Computed values

Within transition-state theory on r²SCAN+rVV10, (cyclopentadienyl)trimethoxohafnium adsorbed on a full inhibitor layer of acetic acid (bound by AcOH + OH* → C2H3O2* + H2O; 6.7 per nm²), less one molecule per cell, on amorphous HfO2 with 6.7 OH/nm² (A = 1.19 nm², P = 10 Pa) (remark: not checked against measurements; one patch of a glass that a learned potential made; with estimated vibrations) is found to have a log10(θ) at adsorption-desorption equilibrium for the intact molecule, 250 °C, reactions ignored of -6.6. Within transition-state theory on r²SCAN+rVV10, HfCl4 adsorbed on a full inhibitor layer of octylphosphonic acid (bound by OctPO3H2 → PC8H18O3* + ½ H2; 5.4 per nm²) on bare Cu(111) surface (A = 1.48 nm², P = 10 Pa) (remark: not checked against measurements; with estimated vibrations) is found to have a log10(θ) at adsorption-desorption equilibrium for the intact molecule, 250 °C, reactions ignored of -10.2.